insertion channel of the gas-phase SiH2 + MoBr4 reaction leading to Mo(SiH2Br)Br3 by PBE0-D3(BJ)//ωB97X-D3(BJ) (remark: the same calculation in ωB97M-V missed its lab check on transition metals' reaction enthalpies) => enthalpy change of the reaction at 298 K -244.5 kJ/mol
first transition state in the aqueous cleavage of the Ta-N bond of TaO(OH)2-NHTaO(OH)2 (a cluster model of the oxidised surface of a nitride of Ta) by F⁻, 3 further explicit waters, etchant at 1 mol/L, a path on which the metal first binds the new group; at this point: Ta-F forms by ωB97M-V/SMD//B3LYP-D4 => WBI(Ta–N_leaving) 0.46, q_IAO(central Ta) 1.91 e, IAO charge on the leaving N -0.97 e, Wiberg bond index (WBI) for the incipient Ta–F bond 0.09
the reaction CFO* → CO* + F* on Ir(100) by r2SCAN+rVV10//rev-vdW-DF2 (remark: the same calculation in rev-vdW-DF2 missed its lab check) => barrier height from the adsorbed reactant to the transition state 0.49 eV
amorphous mixed oxide of indium, gallium and zinc in the atomic proportions 4:1:1, H atom (neighbours In at 1.78 Å (which has 5 O); nearest O at 2.56 and 2.62 Å; H at 1.62 Å) at two interstitial H from a split H2 (charge 0; as one H on metal and a hydroxyl; the metals nearest to either H are In at 1.8 Å, In at 2.6 Å, In at 2.6 Å, In at 2.6 Å and In at 2.7 Å) by HSE06 on r2SCAN geometries (remark: such values missed their lab check, which had only other elements; a learned potential made the glass) => ²H quadrupole coupling constant C_Q 0.050 MHz, asymmetry parameter of the nuclear quadrupole interaction 0.20
reaction La(NCO)3(g) → La(NCO)2(g) + NCO(g) by B2GP-PLYP-D3(BJ)//ωB97X-D3(BJ) (remark: not checked against measurements) => 0 K bond dissociation energy 5.32 eV
amorphous ternary oxide containing gallium and zinc in a mole ratio of 1 to 1, O atom (bonded to 2 Ga and 1 Zn; 3.51 Å from the defect) at interstitial H (charge +1; as a hydroxyl; nearest metals Zn at 2.5 Å, Ga at 2.5 Å, Ga at 2.5 Å, Ga at 2.6 Å and Zn at 2.8 Å) by HSE06 on r2SCAN geometries (remark: such values missed their lab check; a learned potential made the glass; includes a lasting rearrangement of the glass) => C_Q(¹⁷O) 5.53 MHz
ordered Ga0.5Al0.5Sb (P-4m2, #115), Re atom occupying a Ga lattice site (Re_Ga), alloy with ordered site occupancies by r2SCAN+rVV10 => shortest Re–Sb separation, defect charge +1 2.60 angstrom, rhenium displacement from the lattice site in the +1 charge state 0.05 angstrom, shortest Re–Sb separation, defect charge 0 2.59 angstrom, rhenium displacement from the lattice site in the 0 charge state 0.04 angstrom
amorphous InGaZnO4 with 3.4 oxygen atoms per nm² of its clean surface exchanged for fluorine at 2 F per O, 1.16 nm² supercell by r2SCAN+rVV10 (remark: a rebuilt layer, which a real surface needn't reach; from a provisional projection; one patch of a glass that a learned potential made) => ⟨ICOHP⟩ of intact Zn–O backbonds, after modification, surface Zn with 1 added F -1.99 eV
amorphous ternary oxide containing gallium and zinc in a mole ratio of 2 to 1, O atom (bonded to 2 Ga and 1 Zn; 3.45 Å from the defect) at an O vacancy with one H 3.4 Å away (charge +1; as H on metal; the missing O was bonded to 2 Ga and 1 Zn; the metals nearest to the vacant site are Ga at 1.7 Å, Ga at 2.0 Å, Zn at 2.1 Å, Ga at 3.3 Å and Zn at 3.4 Å) by HSE06 on r2SCAN geometries (remark: such values missed their lab check; a learned potential made the glass) => C_Q(¹⁷O) 4.87 MHz
α-quartz silica (P3221, #154), Mg atom occupying a Si lattice site neighboring a Zr atom occupying a Si lattice site (Mg_Si–Zr_Si), charge state -2 by r²SCAN (remark: such values missed their lab check) => O 1s initial-state CLS (binding-energy scale, perfect-crystal reference) of one atom at a distance of 3.3 Å from the defect centre -2.18 eV, Si 2p initial-state CLS (binding-energy scale, perfect-crystal reference) of one atom at a distance of 3.4 Å from the defect centre -2.39 eV, Si 2p initial-state CLS (binding-energy scale, perfect-crystal reference) of one atom at a distance of 3.7 Å from the defect centre -1.74 eV, Si 2p initial-state CLS (binding-energy scale, perfect-crystal reference) of one atom at a distance of 3.8 Å from the defect centre -2.42 eV, Si 2p initial-state CLS (binding-energy scale, perfect-crystal reference) of one atom at a distance of 3.9 Å from the defect centre -2.50 eV, Si 2p initial-state CLS (binding-energy scale, perfect-crystal reference) of one atom at a distance of 4.1 Å from the defect centre -1.68 eV
luzonite Ga0.75Al0.25As, Be atom occupying an Al lattice site (Be_Al), alloy with ordered site occupancies by r2SCAN with HSE06 band edges + a hydrogenic model with r2SCAN's band mass (remark: this method missed its lab check) => (0/1-) charge transition level above the VBM 0.04 eV, (0/1-) charge transition level below the CBM 1.63 eV
Zn ad-cluster of 4 atoms on Ag(111), before reaction with the surface by r2SCAN+rVV10 (remark: this method missed its lab check) => energy of the heaped or upright form relative to the flat-lying form 0.39 eV
the reaction Ni(EtCp)2* + H* → Ni(EtCp)* + EtCpH* on Ni(111), EtCpH: 1-ethylcyclopentadiene by harmonic transition-state theory on optB88-vdW//rev-vdW-DF2 (remark: the same calculation in rev-vdW-DF2 missed its lab check on barriers; the path may rise further; only an estimate, as no saddle converged) => log10 of the forward rate constant in s⁻¹ at 200 °C, per site at unit coverages 8.9, log10 of the forward rate constant in s⁻¹ at 300 °C, per site at unit coverages 9.6, log10 of the forward rate constant in s⁻¹ at 400 °C, per site at unit coverages 10.1, log10(k_rev/s⁻¹) at 300 °C, per site at unit coverages 0.6
amorphous In-Zn oxide (In:Zn = 2:1), 12 non-hydroxyl O atoms (those within 4 Å of the defect) at interstitial H (charge +1; as a hydroxyl; nearest metals In at 2.6 Å, In at 2.6 Å, In at 2.9 Å, In at 3.4 Å and In at 3.5 Å) by r²SCAN (remark: not checked against measurements; a learned potential made the glass; without the cell's charged background, about 0.2 eV higher per unit of positive charge) => average initial-state O 1s core-level binding energy shift relative to the same atoms in the defect-free structure 0.10 eV
CH3CH2I adsorbed on CH2CHCHCH2-precovered Ru(0001) with 2.0 CH2CHCHCH2 per nm², supercell area of 1.02 nm² by rev-vdW-DF2 (remark: this method missed its lab check on clean surfaces) => adsorption energy E_ads (negative = bound) -1.23 eV, E_ads − E_ads(clean surface), positive if weaker 0.20 eV
reaction Ni(EtCp)* + H* → Ni* + EtCpH* on Al-terminated NiAl(100), EtCpH: 1-ethylcyclopentadiene by RPBE//rev-vdW-DF2 (remark: the saddle is only one stage's, and another may be higher; DFT didn't follow the whole path; the saddle is mainly another motion than the bond's breaking) => E_a relative to separately adsorbed reactants 2.13 eV
wurtzite beryllium oxide (P63mc, #186), oxygen divacancy (V_O–V_O), charge state -2 by r²SCAN (remark: leaves out electrons in basins with no nucleus) => Q_Be (Bader, single atom at r = 0.9 Å from the defect centre) 1.39 e, Q_Be (Bader, single atom at r = 1.2 Å from the defect centre) 1.48 e, q_Bader(Be) averaged over 2 atoms 2.0 Å from the defect center 1.67 e, q_Bader(O) averaged over 4 atoms 2.3 Å from the defect center -1.75 e, q_Bader(Be) averaged over 2 atoms 2.6 Å from the defect center 1.63 e, Q_Be (Bader, single atom at r = 2.8 Å from the defect centre) 0.60 e
amorphous ternary oxide containing indium and zinc in a mole ratio of 1 to 2, O atom (bonded to 2 In and 2 Zn at 1.85 to 2.18 Å), non-defective cell, melt-quench realization 7 by r²SCAN (remark: such values missed their lab check; a learned potential made the glass) => C_Q(¹⁷O) -2.16 MHz, asymmetry parameter of the nuclear quadrupole interaction 0.53
monoclinic hafnium oxide, Lu atom occupying a Hf lattice site neighboring a Ti atom occupying a Hf lattice site (Lu_Hf–Ti_Hf), lowest-energy structure taken separately for each charge by HSEsol (remark: not checked against measurements) => lowest eigenvalue of the elastic dipole tensor in charge state -1, with the Fermi level at the VBM (positive for lattice expansion) -4.0 eV, middle eigenvalue of the elastic dipole tensor, charge state -1, E_F at the valence band maximum (positive for lattice expansion) 1.4 eV, maximum eigenvalue of the elastic dipole tensor P_ij for q = -1 and E_F = E_VBM (positive = expansive) 4.4 eV
PH3 adsorbed on Al/Cu-terminated η2-CuAl(001) (axes b < c < a) by detailed balance with unit sticking on r2SCAN+rVV10//rev-vdW-DF2 (remark: the same calculation in rev-vdW-DF2 missed its lab check on binding energies) => log10 of the rate constant for desorption in s⁻¹ at 200 °C 8.0, log10 of the rate constant for desorption in s⁻¹ at 300 °C 9.1, log10 of the rate constant for desorption in s⁻¹ at 400 °C 9.9
one Zr atom on a perfect, vacancy-free 1T-HfSe2 ML sheet (freestanding) by rev-vdW-DF2 on r2SCAN+rVV10 geometries (remark: not checked against measurements; assumes that the spin changes freely) => penetration barrier through the sheet from the landing site 1.80 eV
monoclinic zirconia, C atom occupying an O lattice site neighboring a Sr atom occupying a Zr lattice site (C_O–Sr_Zr), charge -1, spin 1/2, on the O site with 3 Zr at a mean 2.09 Å, about C1 symmetry, nucleus: C with 1 O at 1.44 Å and 2 Zr at 2.16 to 2.27 Å, part of the defect and with the most spin by HSE => A_iso(¹³C) 71.9 MHz, anisotropic ¹³C HFC A_aniso (A∥ = A_iso + 2A_aniso) 61.6 MHz, N↑ − N↓ in the atom's Voronoi cell 0.701 electrons, net s-electron spin within the atom's projector augmented-wave sphere 0.022 electrons, integrated p spin density inside the atomic PAW sphere 0.334 electrons
intermediate in the aqueous cleavage of the Ti-N bond of Ti(OH)3-NHTi(OH)3 (a cluster model of the oxidised surface of a nitride of Ti) by HF, 3 further explicit waters, etchant at 1 mol/L, a path on which the metal first binds the new group; at this point: with the bond whole and a new group other than water on the metal by B3LYP-D4/C-PCM => angle between the newly formed bond and the leaving-group bond 145 degrees
H-terminated Si(111) (initially one H per surface Si) with 7.8 H atoms per nm² replaced by I, recoil ejection of SiI from the surface, kick along the outward normal to the group SiI as a whole, which has 3 Si-Si bonds to the surface and whose Si lies 2.45 Å below the highest atom, 1.15 nm² cell at 0 K, one trajectory after a recoil of 29.07 eV, the departing fragment being the kicked atoms with any ligands that hung on them, less any that have broken away by r2SCAN molecular dynamics => rise of the departing fragment at 64.35 fs 3.55 angstrom, rise of the departing fragment at 74.16 fs 4.05 angstrom, rise of the departing fragment at 121.66 fs 4.53 angstrom, rise of the departing fragment at 137.27 fs 5.06 angstrom
hydrogenated amorphous silicon carbonitride (SiCN:H) with 21% H (modelled as Si46N32C26H28), reaction Si-H + HCl → Si-Cl + H2 of one molecule with one Si-H bond, at the bond with the lowest transition state found by r2SCAN+rVV10 (remark: barely checked against measurements; the glass is a bond-switching model; this glass's gap and easiest reactions may be those of defects; probably about 0.2 eV too low, to judge by coupled cluster on molecules) => activation barrier ΔE‡ referenced to the molecule's most stable precursor state at the bond 1.00 eV
second transition state for cleavage of the Ge–O bond in the GeO2 cluster model Ge(OH)3-OGe(OH)3 by HF2⁻ in water, 6 further explicit waters, etchant at 1 mol/L, associative path; at this point: H transfer by ωB97M-V/SMD//B3LYP-D4 => WBI(Ge–O_leaving) 0.45, q_IAO(central Ge) 1.76 e, IAO charge on the leaving O -0.85 e
tetragonal (P42/nmc) Hf0.5Zr0.5O2:Ga with Ga at a cation-site fraction of 12.5% and compensating V_O at an O-site fraction of 3.12%, Hf14Zr14Ga4O62 SQS supercell, one configuration, matched to the polar phase's (001) plane at -2% biaxial strain, own lowest-energy orientation by DFT-LDA (remark: the same calculation in r2SCAN+rVV10 missed its lab check; the tetragonal cell is distorted, and is tetragonal only on average) => total energy difference with respect to the Pca2_1 ferroelectric film -54.2 meV per formula unit
I abstraction from ZrI4* by adsorbed Al(N(CH3)2)3, giving Al(N(CH3)2)3I* and ZrI3*, on D023-structured ZrAl3(110) with Al termination by rev-vdW-DF2 (remark: a lower path, on which other bonds change too, may exist) => length of the breaking Zr-I bond in the transition state 4.65 angstrom, r(Al···I) of the newly forming bond in the transition structure 3.10 angstrom, magnitude of the TS imaginary frequency with the slab atoms held fixed 56 cm-1, Q_ads^TS (Bader, net) -1.71 e, change in forward activation energy on including zero-point energy 0.01 eV
amorphous ternary oxide containing gallium and zinc in a mole ratio of 1 to 5, Ga atom (bonded to 4 O; 3.80 Å from the defect) at an O vacancy (charge 0; the missing O was bonded to 1 Ga and 2 Zn; nearest metals Zn at 1.6 Å, Zn at 1.6 Å, Ga at 1.6 Å, Zn at 3.2 Å and Zn at 3.4 Å) by LAK on r2SCAN geometries (remark: such values missed their lab check; a learned potential made the glass) => C_Q(⁷¹Ga) 10.2 MHz
Si3H8* → SiH3SiHSiH3* + H* over Si-terminated NbSi2(10-12) in the presence of 7.8 CH3O per nm², supercell area of 1.53 nm² by harmonic transition-state theory on rev-vdW-DF2 (remark: this method missed its lab check on clean surfaces' barriers; the surface itself rearranges; the layer rearranges into a higher form than its reference, and a lower one may exist; the barrier may be too low, as DFT didn't follow the whole path) => log10(k_rev/s⁻¹) at 300 °C, per site at unit coverages 4.5
gas-phase dissociative electron attachment e⁻ + Ti(GeH3)(NMe2)3 → Ti(NMe2)3⁻ + GeH3 by r2SCAN-D4//ωB97X-D3(BJ) (remark: not checked against measurements; a ground state's spin is unsure) => thermodynamic threshold (T = 0 K) 2.54 eV
subsurface O_i beneath Si/Ti-terminated TiSi(210), axes b < c < a, the most weakly bound atom of an adsorbed layer of 10.3 O atoms/nm² (10 per cell), with the others left on the surface, most stable site 2.15 to 4.3 Å deep by RPBE on rescaled rev-vdW-DF2 geometries (remark: the same calculation in rev-vdW-DF2 missed its lab check on pure metals) => energy relative to the O adatom 2.02 eV